Calculated properties

[harmonic transition-state theory on optB88-vdW//rev-vdW-DF2] reaction Rh(cod)(Cp)* → Rh(cod)* + (Cp)* on Rh(211), cod: 1,5-cyclooctadiene (remark: the same calculation in rev-vdW-DF2 missed its lab check on barriers; an adsorbate's ring lies on the surface, and has nearly left its metal): log10 of the forward rate constant in s⁻¹ (200 °C) = 11.5, log10 of the forward rate constant in s⁻¹ (300 °C) = 11.8, log10 of the forward rate constant in s⁻¹ (400 °C) = 12.0
[r2SCAN+rVV10//rev-vdW-DF2] reaction AlH2(dmap)* → AlH(dmap)* + H* on Al/Cu-terminated η2-CuAl(001) (axes b < c < a), dmap: 1-dimethylamino-2-propoxide (remark: the same calculation in rev-vdW-DF2 missed its lab check): activation barrier from the adsorbed reactant = 0.88 eV, energy of the transition state relative to the gas-phase reactant = -2.14 eV
[r2SCAN on r2SCAN+rVV10 geometries] bare Pd(111), O atom (bonded to H and C; donating an H bond to O) of intact adsorbed hexafluoroacetylacetone (enol), coverage 0.95 per nm²: Bader charge of O (ground state) = -1.20 e, Bader charge of O (with the core hole, counting its charge) = -0.77 e, adsorbate's gain of Bader electrons with the core hole (which overstates the charge transfer) = 0.69
[r2SCAN+rVV10] (2×2) reconstruction of clean InP(111)A, reaction CCl4(g) → CCl3* + Cl* (dissociative adsorption; CCl3 goes to the P atom and Cl to the In atom) at two bonded surface atoms (bare In and bare P), surface supercell of 1.80 nm²: zero-point correction to the activation barrier (from the adsorbed state) = -0.03 eV, zero-point correction to the transition-state energy (relative to the separated reactants) = -0.02 eV, zero-point correction to the adsorption energy before reaction = 0.01 eV, zero-point correction to the reaction energy (from the separated reactants to the product) = 0.01 eV
[r2SCAN] trigonal Ta2N (P-31m, #162), Sb_{Ta}: Bader charge of Sb = -0.21 e, magnetic moment of Sb = 0 μB, relaxation volume = 5.8 Å³, shortest Sb-N distance = 2.34 Å, shortest Sb-Ta distance = 2.85 Å
[PBEsol ΔSCF on HSE06 geometries] La-doped HfO2/SiO2/Si(001), Hf atom (bonded to 6 O at 1.95 to 2.75 Å; 0.3 Å into the amorphous SiO2 from the SiO2/HfO2 interface nearest the channel's upper face) in a stack (remark: atoms' shifts narrowly missed their lab check; one small model of the interface; a final state kept from drawing electrons into an empty level; the frozen core made Hf's shifts 21% too large in test molecules; includes this model's interface dipole): core-level Hf 4f binding-energy shift (relative to the mean line inside the amorphous HfO2) = 0.41 eV, initial-state part of the Hf 4f shift (relative to the mean line inside the amorphous HfO2) = 0.18 eV, final-state (screening) part of the Hf 4f shift (relative to the mean line inside the amorphous HfO2) = 0.23 eV
[LAK ΔSCF on r2SCAN geometries] monoclinic HfO2(010) between Mo(110) electrodes with 5.6 more O per nm², Mo atom (bonded to 2 O at 2.06 to 2.09 Å and 9 Mo at 2.64 to 3.48 Å; bonded to the added O; in the electrode's outer plane) at interstitial O (1.5 Å outside the electrode's outer plane) in a stack (remark: atoms' shifts narrowly missed their lab check; one small model of the interface): core-level Mo 3d5/2 binding energy (from the Fermi level, calibrated to one measured line) = 228.29 eV, core-level Mo 3d binding-energy shift (relative to the mean line inside the electrode without the defect) = 0.10 eV
[r2SCAN] Ti5Si3 (P63/mcm), interstitial Fe: magnetic moment of Fe = 0 μB, relaxation volume = 9.5 Å³, shortest Fe-Ti distance = 2.06 Å, shortest Fe-Si distance = 2.67 Å
[r2SCAN ΔSCF on r2SCAN+rVV10 geometries] chlorinated rutile TiO2(110), with 2.6 terminal Cl and 2.6 bridging Cl per nm², O atom (bonded to C, and to Ti of the surface) of intact adsorbed HCOOH, 0.87 nm⁻² coverage (remark: not checked against measurements): core-level O 1s binding-energy shift (relative to O bonded to C in gaseous HCOOH) = -0.10 eV, initial-state part of the O 1s shift (relative to O bonded to C in gaseous HCOOH) = 2.14 eV, final-state (screening) part of the O 1s shift (relative to O bonded to C in gaseous HCOOH) = -2.24 eV
[HSE06-D3//r2SCAN+rVV10] SiMe4 adsorbed on Si0.5Ge0.5(100), with OH on each dimer's Si and H on its Ge, on alternate sides of the row, non-dissociative adsorption, θ = 0.82 nm⁻² (remark: not checked against measurements; one random arrangement of the alloy): adsorption energy (negative if bound) = -0.48 eV
[r2SCAN-D4//ωB97X-D3(BJ)] gas-phase ligand exchange between RuOF4 and SiH(CH3)3 to form RuH(O)F3 and SiF(CH3)3 (remark: not checked against measurements; a lower saddle may exist): activation enthalpy at 298 K (from separated reactants, singlet path) = 9.4 kJ/mol
[harmonic transition-state theory on RPBE//rev-vdW-DF2] CH3CH2CH2CH3_ads → CH3CH2CH2CH2_ads + H_ads on aluminum-terminated Ni2Al3(10-11): log10 of the backward rate constant in s⁻¹ (300 °C, per site at unit coverages) = 1.2, log10 of the reaction probability per collision from the gas (300 °C) = -14.0
[HSE06] Ge-I, Mo_{Ge}, at the measured lattice, charge 0, spin 1, about Td symmetry, nucleus: Mo with 4 Ge at 2.48 to 2.49 Å, part of the defect and with the most spin: net spin on the atom (in its Voronoi cell) = 1.993 electrons, net s spin on the atom (in its PAW sphere) = 0.012 electrons, net p spin on the atom (in its PAW sphere) = -0.010 electrons, net d spin on the atom (in its PAW sphere) = 1.501 electrons
[r2SCAN with HSE06 band edges] PbZrO3 (Pbam), interstitial Cu, in the growth that favours it most, with chemical potentials relative to the elements of 0 eV for Cu (remark: a lower state may be missing; not checked against measurements): formation energy with Fermi level at valence band top (charge +3) = -2.90 eV, formation energy with Fermi level at valence band top (charge +2) = -2.03 eV, formation energy with Fermi level at valence band top (charge +1) = -0.63 eV, formation energy with Fermi level at valence band top (charge 0) = 3.11 eV, formation energy with Fermi level at valence band top (charge -1) = 6.20 eV, formation energy with Fermi level in mid gap = 1.30 eV
[RPBE] diffusion of the pair of substitutional W and a vacancy on Cu sites along the (211) twin boundary in θ-CuAl2 (remark: not checked against measurements; the defect's lowest form includes an antisite, and might come apart): segregation energy from the same defect in bulk CuAl2 (negative if bound) = -1.08 eV
[r2SCAN+rVV10//rev-vdW-DF2] HCOOH adsorbed on Ru(0001) precovered with 1.3 hfac per nm², 1.59 nm² cell, hfac: hexafluoroacetylacetonate (remark: the same calculation in rev-vdW-DF2 missed its lab check on clean surfaces; an adsorbed state may be short-lived): adsorption energy (negative if bound) = -1.34 eV
[RPBE on r2SCAN geometries] cubic CoSi2 (Fm-3m, #225), Os solute, rich limits from the elemental reference phases or the onset of spontaneous vacancy formation, neglecting secondary compound phases (remark: the same calculation in r2SCAN missed its lab check; this route is in doubt): equilibrium activation energy of diffusion by Co vacancies, from its most stable site (Co-rich) = 4.85 eV, equilibrium activation energy of diffusion by Co vacancies, from its most stable site (Si-rich) = 2.69 eV
[LC-ωPBE-D3(BJ)/SMD//B3LYP-D4] the aqueous cleavage of the In-N bond of In(OH)F(H2O)-NHIn(OH)2(H2O) (a cluster model of InN) by HCl, 3 further explicit waters, etchant at 1 mol/L, its parts already together, a path on which the metal first binds the new group (remark: this method missed its lab check; the metal has fewer neighbors than in many solids, so may react far more easily than its film; the metal may hold too few waters; ωB97M-V's barriers on metals are below measured ones; forms with a further bridge, which can be much lower, were left out): log10 of the Eyring rate per bond in s⁻¹ (25 °C, 1 mol/L of preassociated etchant) = 1.1
[RPBE on r2SCAN geometries] cubic W (Im-3m, #229), vacancy-mediated Ca diffusion, on the W sublattice, in a pair with one W vacancy (remark: not checked against measurements): migration barrier (in all three dimensions) = 1.84 eV, top of the highest hop in which the guest moves (above the lowest guest-vacancy pair) = 0.35 eV, solute-vacancy binding energy (positive if they attract) = 0.55 eV
[rev-vdW-DF2//r2SCAN+rVV10] silicon (100)-(2×1) with a single bromine on each dimer atom, after 6.8 Br per nm² are replaced by fluorine, cell area 1.18 nm² (remark: r2SCAN+rVV10 missed its lab check on level shifts): shift of the vacuum level from the unmodified surface (against the potential deep in the slab) = 0.80 eV
[HSE06-D3(BJ)//r2SCAN+rVV10] α-cristobalite SiO2(101) with 4.9 Q3 silanols per nm², etch step (*NH)2(*O)SiF + HF(g) + NH3(g) → (*NH)(*O)SiF2···*NH2 + NH3(g) (HF adding across the Si-N back bond, with NH3 as the proton's relay; NH in place of two of the site's O neighbours), cell area 1.63 nm² (remark: r2SCAN+rVV10 missed its lab check on barriers; a higher saddle may lie on the way; the saddle covers only a later part of the step; the saddle covers only part of the step): reverse barrier (from the adsorbed products) = 0.16 eV
[optB88-vdW//rev-vdW-DF2] SiCl4 adsorbate on a tetragonal MoSi2(112) slab with Si termination and a pre-existing Br adlayer of 6.5 atoms nm⁻², A = 1.24 nm² (remark: the same calculation in rev-vdW-DF2 missed its lab check on clean surfaces; the surface itself rearranges; the layer has a lower arrangement that the search missed): adsorption energy (negative if bound) = -0.52 eV, change in adsorption energy from the clean surface (positive if weaker) = 0.00 eV
[HSE06] 4H-SiC, Be_{C}, 4H polytype, quasi-cubic carbon site, -1 charge state, spin-1/2, approximately Cs symmetry: net spin on all the Be atoms = 0.32 electrons, net spin on all the C atoms = 0.31 electrons, net spin on all the Si atoms = 0.38 electrons
[a mean-field microkinetic model on r2SCAN+rVV10//rev-vdW-DF2 (worse than guessing on published processes)] Ni growth on Ni(111) by thermal ALD with Ni(iPr-dad)2 and O2 pulses, in that order, doses: 10 Pa for 2 s then 100 Pa for 10 s, with 5 s purges, iPr-dad: 1,4-diisopropyl-1,4-diazabutadiene (remark: this model missed its lab check; the growth of metal is probably false, as such processes give oxides; the model has no sink for the precursor's carbon, so any that stays limits growth; saturation is unsure, as dense layers rebuild the surface; self-limited growth): net Ni growth per cycle (300 °C) = 1.4 atoms/nm², net Ni growth per cycle (400 °C) = 1.5 atoms/nm²
[HSE06 on r2SCAN geometries] amorphous In2O3, In atom (bonded to 6 O at 2.11 to 2.35 Å) (the lower in coupling of 2 such), defect-free, quenched sample 5 (remark: such values missed their lab check, which had only other elements; a learned potential made the glass): quadrupole coupling C_Q of ¹¹⁵In = -129 MHz
[r2SCAN] cubic RuSi (Pm-3m, #221), Cd_{Si}, rich limits from the elemental reference phases or the onset of spontaneous vacancy formation, neglecting secondary compound phases (remark: not checked against measurements; may not be converged with the cell's size): solution energy (Ru-rich, Cd from bulk Cd) = 1.67 eV, solution energy (Si-rich, Cd from bulk Cd) = 1.94 eV
[PBEsol on HSE06 geometries] monoclinic HfO2 (P21/c), Ba on Hf's site next to Sn on Hf's site, charge -1, spin 1/2, about C1 symmetry, nucleus: Sn with 6 O at 1.99 to 2.15 Å, part of the defect, 2.91 Å from the atom with the most spin: net spin on the atom (in its Voronoi cell) = -0.003 electrons
[rev-vdW-DF2] MoOCl4* → MoOCl3* + Cl* on Mo-precovered, Si-terminated Mo3Si(110) (17.7 Mo/nm²), A = 1.35 nm² (remark: this method missed its lab check on clean surfaces' barriers; an adsorbed state may be short-lived; it may split as it lands): activation barrier from the adsorbed reactant = 0.26 eV
[HSE06 on r2SCAN geometries] amorphous oxide with a metal composition of In:Ga:Zn = 1:3:6, Ga atom (bonded to 4 O at 1.82 to 1.87 Å), melt-quench model no. 6, without defects (remark: such values missed their lab check; a learned potential made the glass): quadrupole coupling C_Q of ⁷¹Ga = 10.5 MHz
[r2SCAN ΔSCF] alpha-Al2O3 (R-3c), Ga on Al's site next to a vacancy of O, charge -2, atom: Al with 5 O at 1.87 to 2.11 Å and 1 Ga at 2.33 Å, 2.3 Å from the defect (remark: such values missed their lab check, which had only other elements): core-level Al 2p binding-energy shift (relative to the perfect crystal) = -2.64 eV, initial-state part of the Al 2p shift (relative to the perfect crystal) = -2.00 eV, final-state (screening) part of the Al 2p shift (relative to the perfect crystal) = -0.64 eV
[harmonic transition-state theory on RPBE//rev-vdW-DF2] elementary step MoO2I2* → MoOI2* + O* on B-covered Mo(321) with 16.2 preadsorbed B atoms per nm², A = 1.11 nm² (remark: it may split as it lands; the saddle has no imaginary mode on a rigid slab; the surface itself rearranges; the search may have missed a lower arrangement of the layer; may be too fast, as any rise to the separated fragments isn't counted): log10 of the forward rate constant in s⁻¹ (200 °C) = 4.8, log10 of the forward rate constant in s⁻¹ (300 °C) = 6.1, log10 of the forward rate constant in s⁻¹ (400 °C) = 7.1
[rev-vdW-DF2] RuCl2(CO)3 + AlCl2 → RuCl(CO)3 + AlCl3 reaction with all species adsorbed on Al/Ru-terminated RuAl(110) (remark: the saddle has no imaginary mode on a rigid slab): Ru-Cl distance in the transition state (breaking bond) = 2.65 Å, Cl-Al distance in the transition state (forming bond) = 2.86 Å, net Bader charge on the adsorbate in the transition state = -1.77 e, zero-point correction to the forward barrier = -0.01 eV